Compound	Space group	Case	experiment	Theory	Remark	Result
Co8Sn	I4/mmm	AFM, alternating (001) planes	-	DFT-PBEsol	-	N(E) within ~0.4 eV of EF 2.240 states/eV per atom; max. atomic spin moment ms 0.000 Bohr magnetons; energy relative to the ferromagnetically initialized state 156.9 meV per Co atom
LaCuSb2O7Cl	P4/mmm	-	-	DFT-r2SCAN	doubtful: the average over energy may be far from the value at the Fermi level itself, and can even change the other way	N(E) within ~0.4 eV of EF 0.112 states/eV per atom
Zr6AlGa2N3	C2/m	-	-	DFT-r2SCAN	-	N(E) within ~0.4 eV of EF 0.360 states/eV per atom
La4Tl3	R-3	-	-	SOGGA	-	N(E) within ~0.4 eV of EF 1.040 states/eV per atom
Nb3Si5C8	P3m1	-	-	MGGAC	-	N(E) within ~0.4 eV of EF 0.339 states/eV per atom
CaRhAs	P213	P = 6 GPa	-	SCAN	-	N(E) within ~0.4 eV of EF 0.295 states/eV per atom
CuRh5Al9	R3	P = 9 GPa	-	LAK	-	N(E) within ~0.4 eV of EF 0.393 states/eV per atom
Ti6Nb3FeRu2	Cmmm	-	-	r²SCAN+SOC	-	N(E) within ~0.4 eV of EF 0.799 states/eV per atom
TaMo3Se6Te2	Cm	uniaxial strain ε = +2% along [100]	-	rev-vdW-DF2	-	N(E) within ~0.4 eV of EF 0.391 states/eV per atom
CuV3O8	C2/m	biaxial ε∥ = +1%, (010) plane	-	WC	-	N(E) within ~0.4 eV of EF 0.382 states/eV per atom; max. atomic spin moment ms 0.462 Bohr magnetons
Ba2CoOsO6	P4/mmm	P4/mmm order with 33% unlike pairs	-	DFT (LDA)	-	N(E) within ~0.4 eV of EF 0.639 states/eV per atom; DOS spin polarization near EF -38.40 %; max. atomic spin moment ms 2.153 Bohr magnetons
Mg3CdHf4Ni6	Pm	-	-	rVV10	doubtful: the average over energy may be far from the value at the Fermi level itself, and can even change the other way	N(E) within ~0.4 eV of EF 0.720 states/eV per atom
Y6Ru4ZnCd	P4/mmm	-	-	DFT-PBEsol	-	N(E) within ~0.4 eV of EF 0.626 states/eV per atom
Pt10InPb	Pmmm	-	-	WC	-	N(E) within ~0.4 eV of EF 0.864 states/eV per atom
La2Y3PdPt	P-1	-	-	DFT-HSE06	-	N(E) within ~0.4 eV of EF 0.914 states/eV per atom
NbMo3Se7Te	P3m1	-	-	rev-vdW-DF2	-	N(E) within ~0.4 eV of EF 0.286 states/eV per atom
CuAu-I-type PtMn	-	uniaxial strain ε = +2.25% along [100]	unstrained PtMn (P4/mmm): ordered moment 4.3 μB (for Mn, neutron diffraction)	DFT-r2SCAN	doubtful: the run may have ended in a false, metastable or unconverged electronic or spin state	N(E) within ~0.4 eV of EF 0.348 states/eV per atom; max. atomic spin moment ms 3.926 Bohr magnetons
Pb3Au2Zn2P4	P-3m1	[11-20], [0001] shear strain component = +3.6%	-	DFT-PBEsol	-	N(E) within ~0.4 eV of EF 0.198 states/eV per atom; elastic strain energy 2.554 meV atom⁻¹; shearing stress (τ) 1.062 GPa
Ta3V7FeAl	P3m1	-	-	AM05	-	N(E) within ~0.4 eV of EF 1.018 states/eV per atom
CaMg5ZnCu	C2/c	-	-	DFT-r2SCAN	-	N(E) within ~0.4 eV of EF 0.438 states/eV per atom; total energy with respect to the Imm2-ordered phase 1.684 meV atom⁻¹
CuPt-ordered In2AsSb	-	-	-	DFT-PBEsol	-	N(E) within ~0.4 eV of EF 0.071 states/eV per atom
Mn2Au10AlIn	I4/mmm	spin-polarized, FM	-	AM05	-	N(E) within ~0.4 eV of EF 0.441 states/eV per atom; DOS spin polarization near EF -33.09 %; max. atomic spin moment ms 4.101 Bohr magnetons
Ti2AsPSe8	C2/m	biaxial ε∥ = -1.2%, (001) plane	-	r²SCAN+D3(BJ)	-	N(E) within ~0.4 eV of EF 0.342 states/eV per atom; elastic strain energy 1.679 meV atom⁻¹; ⟨σ∥⟩ (tension positive) -0.935 GPa
Nb4CuTe8	F-43m	on the lattice of V4CuTe8	-	DFT (LDA)	-	N(E) within ~0.4 eV of EF 0.798 states/eV per atom